Compound, Case, Method, Remark, Result
(0001) face of beta-Si₃N₄ bearing 6.0 NH₂ and 6.0 NH species per square nanometre, "C atom (in a molecule with no bond to the surface; bonded to N and 3 C; one of 2 alike) of intact adsorbed SiH2(NHtBu)2, coverage 0.67 × 10¹⁴ cm⁻²", HSE06 ΔSCF on r2SCAN+rVV10 geometries, not checked against measurements, core-level C 1s binding-energy shift (relative to C bonded to N and 3 C in gaseous SiH2(NHtBu)2) -1.08 eV
gaseous Co(CO)2(NO), name: dicarbonyl(nitrosyl)cobalt, G0W0@ωB97X-D3(BJ)//ωB97X-D3(BJ), not checked against measurements; spin-contaminated, "binding energy of the occupied level numbered 13 from the HOMO, degenerate sets counted once 15.5 eV; binding energy of the occupied level numbered 14 from the HOMO, degenerate sets counted once 15.9 eV; binding energy of the occupied level numbered 15 from the HOMO, degenerate sets counted once 16.3 eV; binding energy of the occupied level numbered 16 from the HOMO, degenerate sets counted once 16.5 eV; binding energy of the occupied level numbered 17 from the HOMO, degenerate sets counted once 16.7 eV; binding energy of the occupied level numbered 18 from the HOMO, degenerate sets counted once 17.2 eV"
a free-standing (010) film of 6 cation layers cut from polar orthorhombic (Pca21) Hf0.5Zr0.5O2, "polar axis c, Hf and Zr in alternate planes, 2×1 cell, bare, doped with 2 La for Hf and 1 O vacancy per 53 Å² cell, dopants in the second cation layer", r2SCAN+rVV10, not checked against measurements; includes a move of the O vacancy to the surface; the k-mesh can miss a band edge, IP (surface near the dopants) 7.38 eV; ionisation potential of the surface furthest from the dopants 8.10 eV; dopant-side electron affinity 3.34 eV; electron affinity χ on the far side of the film 4.06 eV; calculated energy gap (counting any surface states) 4.04 eV
"AlN, layered hexagonal, buckling suppressed by constraint, cation-site dopants Be (4.17%) and Si (4.17%)", "stress-free, Al₄₄Be₂Si₂N₄₈ SQS supercell, one configuration", r2SCAN+rVV10, -, N effective coordination number 4.6; mean bond length around N 1.929 Å